Formula	Symmetry	System	Method	Remark	ΔH$_{f}$ [eV per atom]
SnGeSSe3	P21/m	sheet, 1 layer	MACE-MPA-0+D3(BJ) (machine-learned potential)	-	-0.2
tetragonal Mg$_{4}$ZrZn$_{5}$	P4/mmm	-	PBEsol	-	-0.1
orthorhombic ordered HgS$_{0.25}$Se$_{0.75}$	Amm2	-	PBEsol+D3(BJ)	doubtful: it includes the strain energy of another functional's geometry	-0.1
Cs2HgBr	Cmcm	-	HSE06	doubtful: it includes the strain energy of another functional's geometry	-1.1
orthorhombic LaRhSn$_{2}$	Cmcm	-	r2SCAN+D3(BJ)-ATM	-	-0.9
WTi2SiC4	Pm	-	r2SCAN+SOC	doubtful: it includes the strain energy of another functional's geometry	-0.1
orthorhombic CuAg$_{3}$O$_{4}$	Fmmm	-	SevenNet-0 (machine-learned potential)	-	-0.3
tetragonal VWRu	P4/nmm	-	HSE06	doubtful: it includes the strain energy of another functional's geometry	-0.2
tetragonal Hf$_{2}$RhZn	P4/mmm	-	SevenNet-0 (machine-learned potential)	-	-0.5
monoclinic Nb$_{2}$ZrVB$_{3}$	Cm	-	r2SCAN-L	-	-0.4
rhombohedral Hf$_{5}$ZrVN$_{7}$	R3m	-	PBEsol	not the ground state; doubtful	-1.8
hexagonal Sc$_{3}$Pd$_{2}$Zn$_{3}$	P$\bar{6}$2m	-	HSE06	doubtful: it includes the strain energy of another functional's geometry	-0.7